With r²SCAN, we obtain for monoclinic Cu₃Ti₂Nb₂O₁₂ in C2/m, No. 12 a C44 of 88.3 GPa, a C55 of 155 GPa, a C66 of 87.3 GPa, a C15 of 1.6 GPa, a C25 of 0.3 GPa and a C35 of -3.4 GPa.
Calculations on CuZnV2O7 in C2 with r²SCAN yield an electron effective mass m* of 3.40 m_e.
Calculations on triclinic La(H₂PO₂)₃·H₂O in P1̄, No. 2 with r2SCAN+rVV10 yield a shear elastic modulus of 9.7 GPa, a Young's modulus (Y) of 25.9 GPa, a Poisson ratio (ν) of 0.33, a volumetric mass density of 2.69 g/cm3, a hydrostatic bulk modulus of 24.4 GPa and a universal elastic anisotropy index of 4.0.
Calculations on monoclinic CaLa₂RuO₆ in P2₁/c, No. 14 with r²SCAN yield a m_e* at 7° from a of 7.9 m_e, a m_e*[010] of 9.1 m_e and an electron effective mass m_e* at 7° from the (001) normal of 16 m_e.